Q: What does HSE06+D3(BJ) give for LaCeCl6 (P-6, #174)?
A: The net magnetization is 0.12 μB per atom.

Task: estimate the PBE result for MnFeCo2Pt2Ni2 (Pmmm, #47) (m/n superlattice, m = 1, n = 1).
Answer: mean nearest-neighbour (NN) distance of iron for a coordination number of 12 2.596 Å

Task: estimate the PET-MAD-S 1.6 (machine-learned potential) result for a nanosheet of MoTe2 (remark: doubtful: it includes the strain energy of another functional's geometry).
Answer: heat of formation -0.29 eV/atom

Q: What does PBEsol give for 2H-CuGaO2 (P63/mmc)?
A: The conduction-band effective mass is 0.47 m0.

Q: What does LDA give for a nanosheet of CoCl2 (bilayer, one layer rotated by 180°, Cl over deeper-lying Cl)?
A: The calculated band-gap energy is 0.00 eV.

Task: estimate the LDA result for NbTe4 (P4/mcc, #124) (remark: doubtful: it includes the strain energy of another functional's geometry).
Answer: heat of formation -0.31 eV/atom

Q: What does PBEsol give for Hf2ZrCBN (Pc, #7) (m/n superlattice, m = 2, n = 2)?
A: The heat of formation is -1.21 eV/atom.

Task: estimate the PBE result for WSiGe (Pmmn) (2 + 2 superlattice).
Answer: bulk elastic modulus 193 GPa

Q: What does PBE+D3(BJ) give for a nanosheet of Al2GeI2?
A: The density of states within about 0.2 eV of the Fermi energy is 0.212 states/eV per atom.

Q: What does LDA give for a nanosheet of CdCl2 (double layer, interlayer rotation 180°, Cl at the Cd top site)?
A: The adhesion energy between the two layers is 0.115 J/m2.

Q: What does rVV10 give for ordered Ta0.5Nb0.5MoS4 (Pm, #6) (m/n superlattice, m = 1, n = 1)?
A: The calculated band-gap energy is 0.00 eV.

Task: estimate the PBE result for Heusler Co2MnTi (Fm-3m).
Answer: net magnetization 1.23 μB per atom

Q: What does MACE-MPA-0 (machine-learned potential) give for HfTiCN (P-6m2, #187) (m/n superlattice, m = 2, n = 2)?
A: The heat of formation is -1.24 eV/atom.

Q: What does PBE give for LiMg (P-6m2, #187) (m/n superlattice, m = 3, n = 3)?
A: The density of states within about 0.4 eV of the Fermi energy is 0.420 states/eV per atom.

Q: What does PBEsol give for Ba4BiSb (I4mm, #107) (m/n superlattice, m = 1, n = 1)?
A: The density of states within about 0.4 eV of the Fermi energy is 0.730 states/eV per atom.

Q: What does PET-OMat-S (machine-learned potential) give for B2NP (R3m)?
A: The heat of formation is -0.31 eV/atom.

Q: What does PBE give for Zr2Mo (Fmmm, #69)?
A: The average volume per atom is 20.4 Å³ per atom.

Task: estimate the PBEsol result for HfCo2Si (P4/mmm, #123).
Answer: heat of formation -0.53 eV/atom

Task: estimate the GW (G0W0 from PBE) result for In2GaAlAs2P2 (Pm) (2 + 2 superlattice).
Answer: calculated band-gap energy 1.43 eV

Q: What does PBEsol give for a sheet of VS2 (two layers, turned 180°, S over a hollow)?
A: The density of states within about 0.2 eV of the Fermi energy is 0.704 states/eV per atom, the spin polarisation of the electronic states near the Fermi level is -16.21 % and the highest spin magnetic moment among all atomic sites is 0.503 Bohr magnetons.

Q: What does r2SCAN give for Fe2Co2NiPd (P3m1, #156) (m/n superlattice, m = 1, n = 1)?
A: The density of states within about 0.4 eV of the Fermi energy is 0.996 states/eV per atom, the spin polarisation of the electronic states near the Fermi level is -72.57 % and the highest spin magnetic moment among all atomic sites is 2.941 Bohr magnetons.

Task: estimate the PBEsol result for WNbMo2 (Fm-3m).
Answer: density of states within about 0.4 eV of the Fermi energy 0.497 states/eV per atom

Task: estimate the PET-MAD-S 1.6 (machine-learned potential) result for ordered Zr0.5Ti0.5MoN2 (Pmm2, #25) (m/n superlattice, m = 2, n = 2).
Answer: heat of formation -1.10 eV/atom

Task: estimate the LDA result for BaPBr (Cc, #9) (remark: doubtful: it includes the strain energy of another functional's geometry).
Answer: heat of formation -1.04 eV/atom

Task: estimate the LDA result for a nanosheet of Si3H (bilayer, 180° twist, H above a hollow site).
Answer: E_vac − E_VBM 4.72 eV

Q: What does PBEsol give for LiCdB2 (P-3m1, #164) (m/n superlattice, m = 2, n = 2)?
A: The average volume per atom is 12.1 Å³ per atom.

Q: What does PET-MAD-S 1.6 (machine-learned potential) give for NbWAl10 (P312, #149) (m/n superlattice, m = 1, n = 1)?
A: The elastic Debye temperature θ_D is 489.5 K.

Q: What does LDA give for a sheet of WSTe (two layers, turned 180°, S over Te) (remark: doubtful)?
A: The CBM depth below vacuum is 3.27 eV.

Task: estimate the LDA result for a nanosheet of BiSbSe2Te (two monolayers in the same orientation, selenium above selenium) (remark: doubtful).
Answer: E_vac − E_VBM 5.56 eV

Task: estimate the GW (G0W0 from PBEsol) result for anatase-type ZrO2.
Answer: calculated band-gap energy 5.66 eV
In the lab, ZrO2 (phase not stated) shows a band gap of 5.8 eV (gate oxide).

Task: estimate the r2SCAN result for CsLuS2 (R-3m, #166).
Answer: conduction-band effective mass 0.44 m0

Q: What does PBEsol give for ordered Al0.5Ga0.5N (P3m1, #156) (m/n superlattice, m = 2, n = 2)?
A: The average volume per atom is 10.9 Å³ per atom.